Computed values

AgBaPTe4 [I-4, tetragonal] by MGGAC => reflectance at 589 nm 17.93 %, refractive index at 589 nm 2.417, extinction coefficient at 589 nm 0.324, refractive index at 193 nm 1.848, extinction coefficient at 193 nm 1.430
intermetallic CrMn3Ni2 [Amm2, orthorhombic] by r2SCAN => reflectance at 589 nm 71.80 %, refractive index at 589 nm 3.919, refractive index at 193 nm 0.883
YO2 (yttrium oxide) [I41/amd, tetragonal] by PBEsol => reflectance at 589 nm 36.04 %, refractive index at 589 nm 1.015, extinction coefficient at 589 nm 1.512, refractive index at 193 nm 2.186, extinction coefficient at 193 nm 0.104
AgCu2AsSe4 [P-42m] by PBEsol => reflectance at 589 nm 50.94 %, refractive index at 589 nm 2.999, extinction coefficient at 589 nm 2.909, refractive index at 193 nm 1.675, extinction coefficient at 193 nm 2.164